Computed values

PBE0-D3(BJ)/SMD//B3LYP-D4 predicts that the aqueous cleavage of the Si-N bond of SiCl(OH)2-NHSiH3 (a cluster model of nitride with leftover Cl) by F⁻ with NH4⁺ (associative mechanism, 3 additional explicit waters, preformed etchant complex at 1 mol/L) (remark: this method missed its lab check; ωB97M-V's Si-N barriers are far below those from measured etch rates) has a Gibbs energy barrier at 25 °C (largest rise from the reactants or any minimum reached first) of 55.7 kJ/mol and a log10 of the Eyring rate per bond in s⁻¹ (25 °C, 1 mol/L of preassociated etchant) of 3.0.